HSE06-D3(BJ)//r2SCAN+rVV10 with a CCSD(T) cluster correction run on dimerized Si(100)-(2×1) with one terminal Si-H bond per dimer atom, etch step (*Si)2(*SiH)CH + HCl(g) → (*Si)2CH2 + *SiHCl (HCl breaking the C-Si dimer bond; C in place of the reacting Si atom), lateral cell size: 1.18 nm² (remark: not checked against measurements) finished: reactant adsorption energy (negative if bound) = -0.27 eV, relative energy of the product (separated reactants = 0) = -1.81 eV
HSE06 ΔSCF on r2SCAN+rVV10 geometries run on pristine (0001) facet of α-phase Al2O3, Si atom (in SiH2; bonded to 2 H, and to 3 O of the surface) of reacted SiH2Cl2 (split into SiH2 (on O) and 2 × Cl (on Al)), surface concentration Γ = 0.73 nm⁻² (remark: not checked against measurements; other products may be lower) finished: Si 2p3/2 XPS chemical shift vs. Si bonded to 2 H and 2 Cl in SiH2Cl2 vapor = -2.27 eV
optB88-vdW//rev-vdW-DF2 run on Mo((CH3)3CN)2(N(CH3)2) adsorbed on Mo/N-terminated β-Mo2N(001) (remark: the same calculation in rev-vdW-DF2 missed its lab check; the program warned about an electronic state) finished: formation energy taking Mo(s), CH4(g), NH3(g) and H2(g) as the reference states = 3.72 eV
harmonic transition-state theory on optB88-vdW//rev-vdW-DF2 run on reaction Ti(CH3CH(CH3)O)2(NH)* + H* → Ti(CH3CH(CH3)O)(NH)* + CH3CH(CH3)OH* on N/Ti-terminated TiN(100) (remark: the same calculation in rev-vdW-DF2 missed its lab check on barriers; the saddle is only one stage's, and another may be higher; a lower minimum than the products' lies just after the saddle; DFT didn't follow the whole path) finished: log10 of the backward rate constant in site⁻¹ s⁻¹ at 300 °C and unit coverages = 11.2